According to DFT (LDA), a 2D sheet of GeBi2Te4 (R3m) (2 layers thick) (remark: doubtful) has a workfunction of 5.55 eV.

At the DFT-PBEsol level, CdZnTeSe (R3m) (remark: doubtful: the cell and its end members may not have kept one structure) shows an E_mix (ref. CdZnSe2 and CdZnTe2, both R3m) of -11.05 meV per atom.

According to DFT-PBE, HgS (P3221) has a lattice constant a of 4.466 angstrom and a unit-cell edge length c of 9.763 angstrom. Experimentally, it has a = 4.149, c = 9.495 Å (α, cinnabar).

At the rev-vdW-DF2 level, a (110)-oriented slab of PbSe (approx. thickness 13 Å, Ge instead of the outermost Pb) shows an E_vac − E_CBM of 4.94 eV.

At the DFT-HSE06 level, wurtzite AlP (10-10) (13.4 Å thick layer) shows a theoretical smallest valence-to-conduction band gap at the same k-point of 2.692 eV. As measured, bulk AlP (cubic, F-43m) has a smallest direct gap of 3.6 eV (4.2 K, at Γ point).

According to DFT-PBE, the neutral nitrogen vacancy (V_N) (next to 3 Al and 1 Ga) in In2GaAlN4 (P3m1) (32-atom supercell, elemental reference states) has a formation enthalpy of 3.85 eV.

At the DFT (LDA) level, CdInGaS4 (Ama2) (remark: doubtful: it includes the strain energy of another functional's geometry) shows a ΔEf of -0.69 eV per atom.

At the DFT (LDA) level, the (110) surface of TiVSi4 (F222) (4.0 Å film) shows a workfunction of 4.23 eV.

According to DFT-PBE, tetragonal WSi2 (I4/mmm) has a lattice constant a of 3.228 angstrom, a unit-cell edge length c of 7.869 angstrom, a ρ_calc of 9.720 g/cm3, an average nearest-neighbor distance ⟨dNN⟩ of 2.613 angstrom and a shortest interatomic distance of 2.605 angstrom. When WSi2 (I4/mmm) is measured, a = 3.2, c = 7.81 Å (C11b) and the density is 9.8 g/cm³.

According to DFT-r2SCAN, the neutral selenium vacancy (V_Se) (site 1 of 2) in Hg6SSe2Te3 (P3m1) (36-atom supercell, elemental reference states) has a formation enthalpy of 1.51 eV.

At the PBE+D3(BJ) level, Cd4TeSe3 (P-43m) shows a VRH shear modulus G of 12.87 GPa, a polycrystalline Young's modulus (Hill) of 35.34 GPa, an E_mix (ref. CdTe and CdSe, both F-43m) of 10.06 meV per atom, a Hill-averaged Poisson ratio of 0.373, a polycrystalline longitudinal elastic wave velocity vl of 3.385 km/s and a vt (polycrystal) of 1.523 km/s.

At the DFT-r2SCAN level, CrB (001) (Cmcm) (5.8 Å thick layer) (remark: doubtful: it includes the strain energy of another functional's geometry) shows a surface energy γ of 3.73 J/m².

At the DFT-PBEsol level, the (001) surface of WMo2Si6 (C222) (13.2 Å film) shows a workfunction of 4.25 eV.

At the PET-MAD-S 1.6 (machine-learned potential) level, Ge substituting for In (site 1 of 2) in In3GaAl2Sb6 (P-4m2) (1 in 6) shows a substitution energy E_sub of 0.88 eV.

According to DFT-PBEsol, a (110)-oriented slab of Hf2Au (approx. thickness 9 Å, Zn instead of the outermost Au) has a density of electronic states g(E) within roughly 0.2 eV on either side of the Fermi level of 1.341 states/eV per atom.

At the DFT-PBE level, a 2D sheet of HfS3 shows an E_vac − E_CBM of 4.82 eV.

At the DFT-PBEsol level, the (10-10) surface of PdTe2 (P-3m1) (14.0 Å film) shows a surface energy γ of 0.58 J/m².

According to MACE-MPA-0 (machine-learned potential), Sn substituting for B in a sheet of BN (1 in 16) has a substitution energy E_sub of 4.04 eV.

According to DFT-PBEsol, WMo2 (010) (C2/m) (6.6 Å thick layer) has an average nearest-neighbor distance ⟨dNN⟩ of 2.652 angstrom, a separation of the film's two opposite outermost atomic planes of 4.301 angstrom and a shortest interatomic distance of 2.647 angstrom.

According to DFT-r2SCAN, SnSiO4 (C2) has an electron effective mass of 0.61 m_0.

According to PET-OMat-S (machine-learned potential), TaNbAsP (010) (Imm2) (5.1 Å thick layer) has a surface energy γ of 2.41 J/m².

According to DFT-PBEsol, antimony on the silicon site (Sb_Si) in beta-Si3N4 (site fraction 1/12) has a lattice constant a of 7.711 angstrom, a unit-cell edge length c of 2.972 angstrom, a mean dopant-site bond length (CN = 4) of 2.040 angstrom and a per-atom volume change ΔV/V0 of 4.167 %.

According to DFT-r2SCAN, a 2D sheet of MgCl2 has an E_vac − E_CBM of 2.48 eV.

According to DFT-PBEsol, a neutral H interstitial in rutile SnO2 (P42/mnm) (24-atom cell, Sn-rich) has a formation enthalpy of 0.47 eV.